First-principles data

| compound | space group | case | method | remark | ΔHf [eV/atom] |
|---|---|---|---|---|---|
| Mg3La3Au2In | P-62m | - | DFT-r2SCAN | - | -0.61 |
| Ca3Y3As2PS3 | Cm | - | AM05 | doubtful: it includes the strain energy of another functional's geometry | -1.74 |
| AlPtMo5Ti | Pmm2, No. 25 | - | r2SCAN-L | - | -0.23 |
| Nb2WMoC4 | P3m1 | - | DFT-PBEsol | - | -0.22 |
| InScSi2O7 | Imma, No. 74 | - | DFT (LDA) | doubtful: it includes the strain energy of another functional's geometry | -3.01 |
| Al8Ag | I4/mmm, No. 139 | - | DFT-HSE06 | doubtful: it includes the strain energy of another functional's geometry | 0.02 |
| FeCrVSi | F-43m, No. 216 | - | rMS-RPBEl | doubtful: it includes the strain energy of another functional's geometry | -0.38 |
| Ga2AlZn3Hf | C2/m, No. 12 | - | DFT-HSE06 | - | -0.20 |
| MoW2Ta2S10 | Cm, No. 8 | - | optB88-vdW | doubtful: it includes the strain energy of another functional's geometry | -1.19 |
| NbWSSe3 | Pmn21 | sheet, 1 layer | HSE06+D3(BJ) | doubtful: it includes the strain energy of another functional's geometry | -0.69 |
| Zn3Pt4Pd4 | Cm, No. 8 | - | DFT-PBEsol | - | -0.32 |
| CaOBr | C2/m, No. 12 | sheet, 1 layer | DFT (LDA) | doubtful: it includes the strain energy of another functional's geometry | -2.30 |
| ordered InTe0.5Se0.5 | P63mc, No. 186 | - | vdW-DF2 | - | -0.42 |
| CaPtAl2 | R3m | - | DFT-r2SCAN | - | -0.86 |
| Nb2Co3Zn2 | R-3m | - | DFT-HSE06 | doubtful: it includes the strain energy of another functional's geometry | 0.02 |
| CrMoW2C3N | P1, No. 1 | - | DFT-r2SCAN | doubtful: the cells may be in different spin or electronic states, so their differences needn't come from the stated change | -0.12 |